Simulation summary

A15 Nb3Ir
functional: DFT (r2SCAN)
r2SCAN square-wire resistivity ρ (w = 8 nm, T = 300 K): 43.1 uOhm cm

Hf3BN2 (Cmcm)
functional: DFT (r2SCAN)
r2SCAN square-wire resistivity ρ (w = 8 nm, T = 300 K): 28.3 uOhm cm